First-principles data

According to DFT (r2SCAN), ZnAgScY (space group F-43m, #216) (remark: metallic, and in good metals electrons carry most of the heat) has a ratio of bulk modulus to shear modulus of 2.47, a v_l of 4.43 km/s, a sound velocity v_T (shear mode) of 2.27 km/s, a mean sound velocity v_m of 2.54 km/s, a Debye temp. of 273 K and a minimum lattice thermal conductivity κ_min of 0.65 W/(m K).
According to r2SCAN shifted to the HSE06 gap, Ba2B2O5 (space group P-1, #2) has a direct absorption edge (α = 1 μm⁻¹) of 6.21 eV, a calculated excess of the optical onset over the energy gap of 0.58 eV, a direct absorption edge (α = 10 μm⁻¹) of 6.93 eV, an absorption coefficient at 589 nm from direct transitions of 0.00 per μm and an ideal solar cell efficiency for a 0.5 μm thick absorber with direct absorption only of 0.0 %.
At the DFT (r2SCAN) level, PdCaBN (space group P4/nmm, #129) shows a principal EFG component V_zz at the Ca site of -1.94 ×10²¹ V/m², a η_Q(Ca) of 0.00, a magnitude of the Ca quadrupole coupling constant of 1.91 MHz, a highest zero-field quadrupole resonance frequency of the Ca nuclei of 0.409 MHz, a principal EFG component V_zz at the B site of -2.78 ×10²¹ V/m² and a η_Q(B) of 0.00.
At the DFT (r2SCAN) level, CuLaCaSe2S (space group Cmcm, #63) shows an energy separation between the two highest valence bands of 0.00 eV.